First-principles data

With r2SCAN, we obtain for neutral carbon at an interstitial site (C$_{\mathrm{i}}$) in IrRh$_2$Al$_3$ (Cmmm, No. 65) (24-site supercell, all Δμ = 0 relative to the elemental phases) (remark: doubtful: it includes the strain energy of another functional's geometry) an E$_f$ of 5.23 eV.
With SevenNet-0 (machine-learned potential), we obtain for a neutral Te vacancy (site 5 of 6) in InSb3Te6 (Cm) (30-atom cell, from the pure elements) (remark: doubtful: it includes the strain energy of another functional's geometry) an E$_f$ of 0.93 eV.
Calculations on a neutral platinum vacancy defect (VPt) in PtNiSi (I$\bar{4}$m2, No. 119) (24-site supercell, all Δμ = 0 relative to the elemental phases) with MACE-MPA-0 (machine-learned potential) yield an E$_f$ of 2.36 eV.
With PET-MAD-S 1.6 (machine-learned potential), we obtain for a neutral gallium interstitial (Ga$_{\mathrm{i}}$) in Ga$_5$AlAsSb$_5$ (Pmm2, No. 25) (24-site supercell, all Δμ = 0 relative to the elemental phases) an E$_f$ of 1.82 eV.
Calculations on a neutral silver vacancy defect (VAg) in CoAgAl$_2$ (P4/mmm, No. 123) (32-site supercell, all Δμ = 0 relative to the elemental phases) with SevenNet-l3i5 (machine-learned potential) yield an E$_f$ of 0.10 eV.
Calculations on a neutral silicon vacancy defect (VSi) (site 3 of 4) in SiO$_2$ (P1, No. 1) (supercell of 24 atoms, under silicon-rich conditions) with PBEsol yield an E$_f$ of 14.40 eV.
Calculations on a neutral gallium-on-chromium antisite defect (GaCr) in CrGaO$_3$ (R3c, No. 161) (40-site supercell, all Δμ = 0 relative to the elemental phases) with PBEsol yield an E$_f$ of 0.10 eV.
With PBEsol, we obtain for a neutral indium-on-gallium antisite defect (InGa) (site 2 of 3) in Cu$_4$InGa$_3$O$_8$ (P2/m, No. 10) (32-site supercell, all Δμ = 0 relative to the elemental phases) an E$_f$ of 1.38 eV.